Calculated properties

Si(NH2)3–OSiH3 in aqueous solution, initial state, bond at the dash not yet attacked / B3LYP-D4/C-PCM / Si(central)–O(leaving) bond length: 1.659 Å
fourth transition state in the aqueous cleavage of the Si-O bond of Si(NHSiH3)(OSiH3)(OH)-OSiH3 (a cluster model of silicon oxynitride) by acid hydrolysis with H3O⁺, 3 further explicit waters, etchant at 1 mol/L, associative path; at this point: Si-O breaks / B3LYP-D4/C-PCM / Si(central)–O(leaving) bond length: 2.393 Å / magnitude of the imaginary frequency ν‡: 89 cm^-1
first transition state in the aqueous cleavage of the Si-O bond of SiF3-OSi(CH3)3 (a cluster model of a silylated oxide or low-k film) by HF, 3 further explicit waters, etchant at 1 mol/L, associative path; at this point: Si-F forms and 2 H transfers / B3LYP-D4/C-PCM / Si(central)–O(leaving) bond length: 1.597 Å / magnitude of the imaginary frequency ν‡: 264 cm^-1 / length of the partially formed Si-F bond: 2.257 Å / angle θ between the incipient bond and the bond to the leaving group (LG): 84 degrees
the second intermediate in the aqueous cleavage of the Si-O bond of SiF3-OSi(OH)F2 (a cluster model of SiO2) by F⁻, 3 further explicit waters, etchant at 1 mol/L, associative path; at this point: adduct / B3LYP-D4/C-PCM / Si(central)–O(leaving) bond length: 1.754 Å